r2SCAN run on Ba₆Te₂S₃Se in C2 finished: lowest optical phonon at the zone centre (negative if imaginary) = 53.01 cm⁻¹, mean electronic relative permittivity = 4.814, long-wavelength refractive index (mean over directions) = 2.194